DFT results

HSE06 ΔSCF on r2SCAN+rVV10 geometries gives a surface O atom (bonded to Si, and to Ta of the adsorbate; 0.9 Å below the adsorbate-free surface's top heavy atom) beside intact adsorbed TaCl5 on dried amorphous SiO2, with strained, exposed Si and 1.4 free OH per nm² (coverage 0.69 per nm²) (remark: its lab check passed, but had no case like this; one small patch, and a learned potential made the glass; the surface is metastable, as it has a lower form; at best metastable, as a reacted form is lower; a bond of the surface opens) a core-level O 1s binding energy (from the vacuum level of the adsorbate-free surface, calibrated to one measured line) of 535.98 eV and a core-level O 1s binding-energy shift (relative to the substrate's own line) of -2.18 eV.